Simulation summary

* hexagonal Al₃Zr₄C₆ [P6₃/mmc, hexagonal], +2% uniaxial strain along [11-20]: DFT-r2SCAN lattice constant a 3.354 Å, lattice constant c 32.92 Å, density 5.300 g/cm³, mean distance to the nearest neighbour 2.167 Å, shortest distance from Al to its first shell of neighbours 1.945 Å, longest distance from Al to its first shell of neighbours 2.071 Å
* Rh2Al5 [P63/mmc], +1.5% biaxial strain in the (10-10) plane: LAK density of states within about 0.4 eV of the Fermi level 0.155 states/eV per atom